Computed values

Q: What does r2SCAN give for F at the O position adjacent to Mg at the Ga position (F_O–Mg_Ga) in monoclinic gallium oxide (charge 0, on the O site with 3 Ga at 1.84 to 1.94 Å and the Ga site with 6 O at 1.94 to 2.07 Å, atom: Mg with 5 O at 1.97 to 2.11 Å and 1 F at 2.11 Å, part of the defect)?
A: The Bader charge of Mg (ground state) is 1.69 e.

Task: estimate the r2SCAN result for Cu at the Σ3 (111)[1-10] symmetric tilt grain boundary (coherent twin) in fcc Al (substituting for Al, 7.24 solute atoms per nm²) (remark: the solute's site lies off the boundary plane).
Answer: shortest Cu-Al distance 2.68 Å, shortest Cu-Cu distance 2.82 Å and expansion normal to the boundary, relative to the clean one -0.16 Å